First-principles data

Task: estimate the optB88-vdW result for a (10-10) slab of FeCo₈Ni₃ (space group P-31m, #162) (11.1 Å thick film).
Answer: near-Fermi-level density of states (DOS, window half-width ≈ 0.2 eV) 1.216 states/eV per atom, spin polarization near EF -72.19 % and maximum spin magnetic moment on a single atom 2.543 μB

Q: What does r²SCAN give for a (110) slab of TiTa₂Te₄ (space group C2/m, #12) (10.4 Å thick film)?
A: The near-Fermi-level density of states (DOS, window half-width ≈ 0.2 eV) is 0.283 states/eV per atom, the spin polarization near EF is 56.51 % and the maximum spin magnetic moment on a single atom is 1.251 μB.

Q: What does vdW-DF2 give for a (100) slab of ZrTiZnGa (space group I-4m2, #119) (6.2 Å thick film)?
A: The near-Fermi-level density of states (DOS, window half-width ≈ 0.2 eV) is 1.198 states/eV per atom.

Task: estimate the GGA-PBEsol result for a (11-20) slab of V₂GaC (space group R-3m, #166) (8.7 Å thick film).
Answer: near-Fermi-level density of states (DOS, window half-width ≈ 0.2 eV) 0.748 states/eV per atom

Task: estimate the r²SCAN result for a (001) slab of LaIr₄B₄ (space group P4₂/n, #86) (7.9 Å thick film).
Answer: near-Fermi-level density of states (DOS, window half-width ≈ 0.2 eV) 0.384 states/eV per atom

Task: estimate the r2SCAN+rVV10 result for a (100) slab of Ru₃CoAl₄ (space group I4/mmm, #139) (8.3 Å thick film).
Answer: near-Fermi-level density of states (DOS, window half-width ≈ 0.2 eV) 0.764 states/eV per atom

Task: estimate the vdW-DF-cx result for a (11-20) slab of BaPdNiGa (space group R3m, #160) (4.3 Å thick film) (remark: doubtful).
Answer: near-Fermi-level density of states (DOS, window half-width ≈ 0.2 eV) 0.788 states/eV per atom

Q: What does HISS give for MoCoNi₂Si₅ (space group I-4m2, #119)?
A: The near-Fermi-level density of states (DOS, window half-width ≈ 0.2 eV) is 0.252 states/eV per atom.